First-principles data

At the transition-state theory on optB88-vdW//r2SCAN+rVV10 (no better than guessing on published processes) level, the initial uptake of MoOCl4 after the inhibitor acetylacetone (enol) (100 Pa; a full layer wherever it stays) on clean Mo(110) surface versus an a-SiO₂ surface with 4.1 OH groups per nm² (precursor at 10 Pa) (remark: r2SCAN+rVV10 missed its lab check on sticking probabilities; first steps on ideal surfaces, not a film's selectivity; one patch of a glass that a learned potential made; the limits are for a further step that takes 1 s or no time; the slab has a lower form; this approach missed its lab check on selectivity; uptake on Mo(110) may be too high) shows a lower bound on the base-10 logarithm of the uptake rate on Mo(110) relative to SiO₂ at 400 °C of -5.4, a lower bound on the base-10 logarithm of the uptake rate on Mo(110) relative to SiO₂ at 550 °C of -6.8, an upper bound for the uptake rate on Mo(110) relative to that on SiO₂, as log10, at 400 °C of 1.9 and an upper bound for the uptake rate on Mo(110) relative to that on SiO₂, as log10, at 550 °C of 2.0.